Computed values

1. Ta$_2$Nb$_2$C$_5$ (Cm): PBEsol density of states within about 0.2 eV of the Fermi energy 0.410 states/eV per atom
2. Pb5SnZnSe7 (R3m), at 3 GPa: SOGGA11 calculated E$_g$ 0.00 eV
3. Cd$_6$TiO$_8$ (Fm$\bar{3}$m): r2SCAN m$_e$* 0.22 m0
4. La$_2$YNi$_9$ (R$\bar{3}$m): PET-OMat-S (machine-learned potential) elastic modulus C$_{44}$ 43.89 GPa, Poisson's ratio (Voigt–Reuss–Hill average) 0.334, polycrystalline P-wave velocity 4.611 km s⁻¹, transverse elastic wave velocity in the polycrystal 2.304 km s⁻¹, Debye temperature derived from elastic moduli 312.6 K
5. MnCo$_3$Al$_2$ (P$\bar{3}$m1): r2SCAN ΔH$_f$ -0.45 eV atom⁻¹
6. TaV4W5 (P4/mmm): r2SCAN D$_{calc}$ 14.53 g/cc, average nearest-neighbor distance 2.671 angstrom, cell length a 3.101 angstrom, lattice parameter c 15.49 angstrom, average V-site bond length (8 nearest neighbors) 2.666 angstrom
7. Rb$_2$UO$_4$ (Cmmm): SevenNet-l3i5 (machine-learned potential) lowest optical phonon frequency at Γ (imaginary shown as negative) 47.65 1/cm
8. ordered Si$_{0.2}$Ge$_{0.8}$ (R$\bar{3}$m), at 1.5 GPa: PET-OMat-S (machine-learned potential) average volume per atom 22.6 A^3/atom
9. CaZrSiGeO$_7$ (P1), -2.4% biaxial strain in the (001) plane: r2SCAN strain-induced change in total energy 11.00 meV per atom, avg. in-plane stress (+ = tension) -5.439 GPa
10. Ba$_2$LaTaO$_6$ (Pmm2): PBEsol lowest optical phonon frequency at Γ (imaginary shown as negative) 32.49 1/cm, relative permittivity ε$_r$ (electronic contribution, averaged over directions) 4.215, orientationally averaged refractive index in the long-wavelength limit 2.053
11. HfMo$_3$N$_2$ (P4mm): r2SCAN density of states within about 0.2 eV of the Fermi energy 0.451 states/eV per atom, isotropic shear modulus μ (Hill approximation) 151.4 GPa, Young's modulus (Voigt–Reuss–Hill average) 386.5 GPa, elastic modulus C$_{11}$ 503.7 GPa, elastic modulus C$_{12}$ 205.6 GPa, elastic modulus C$_{13}$ 169.3 GPa
12. Ta8Co (I4/mmm), -3% biaxial strain in the (001) plane: HSE06 calculated E$_g$ 0.00 eV
13. Na$_2$AgBiS$_4$ (P$\bar{4}$2c), P-4 order with 67% unlike pairs: r2SCAN energy relative to the I$\bar{4}$ ordering 31.49 meV per atom
14. V2Nb3MoC4 (P3m1): PBEsol density of states within about 0.2 eV of the Fermi energy 0.810 states/eV per atom, spin polarisation near the Fermi level -1.88 %, max. atomic spin moment m$_s$ 0.193 Bohr magnetons
15. NaZnP (P$\bar{6}$m2): PBEsol elastic modulus C$_{13}$ 5.23 GPa, elastic modulus C$_{33}$ 54.25 GPa, elastic modulus C$_{44}$ 6.71 GPa, Poisson's ratio (Voigt–Reuss–Hill average) 0.288
16. Ti$_4$SnSe$_6$Te$_4$ (P3m1): r2SCAN+rVV10 D$_{calc}$ 5.649 g/cc, average nearest-neighbor distance 2.645 angstrom, cell length a 3.707 angstrom, lattice parameter c 31.96 angstrom, average Ti-site bond length (6 nearest neighbors) 2.651 angstrom
17. ZrSn$_2$PtS$_8$ (P3m1): LDA calculated lowest direct bandgap 1.139 eV
18. MnGa2BiO8 (Cmmm): TM (remark: doubtful: it includes the strain energy of another functional's geometry) ΔH$_f$ -1.47 eV atom⁻¹
19. FeGa$_2$Al$_6$ (P$\bar{6}$2m): SCAN magnetic moment 0.06 Bohr magnetons per atom
20. Li2RaGeSe4 (I-42m), -2.4% uniaxial strain along [100], other dimensions held: r2SCAN hole effective mass (harmonic mean over directions) 0.868 m0, strain-induced change in total energy 3.136 meV per atom, uniaxial stress (+ tensile, − compressive) -1.586 GPa
21. PuF$_3$ (P6$_3$/mmc): PBE0-1/3 calculated E$_g$ 6.05 eV
22. MnPt$_7$ (I4/mmm): r2SCAN density of states within about 0.2 eV of the Fermi energy 0.970 states/eV per atom, spin polarisation near the Fermi level 16.47 %, max. atomic spin moment m$_s$ 4.070 Bohr magnetons
23. Ga$_5$N$_2$PSb$_2$ (R3m): r2SCAN ΔH$_f$ 0.01 eV atom⁻¹
24. Rb2LiCrI6 (P-3m1), -1.5% biaxial strain in the (0001) plane: MACE-MPA-0 (machine-learned potential) average volume per atom 39.2 A^3/atom